{"formula": "bare Co(0001)", "case": "Cl atom (bonded to 3 Co of the surface; one of 3 alike) of reacted InCl3 (split into In (on Co) and 3 × Cl (on Co)), coverage 1.19 per nm²", "xc": "r2SCAN+rVV10", "remark": "other products may be lower", "smallest r(Cl–Co) to a substrate atom [Å]": 2.33, "longest Cl–Co(surf) bond length [Å]": 2.37, "vertical position with respect to the top non-H surface atom prior to adsorption [Å]": 1.9}